crystal	symmetry	method	remark	ΔH_mix relative to SnGeSi₁₀ (Cm) and PbGeSi₁₀ (Cm) [meV atom⁻¹]
triclinic SnPbGe₂Si₂₀	P1	DFT (r2SCAN)	doubtful: it includes the strain energy of another functional's geometry	-0.023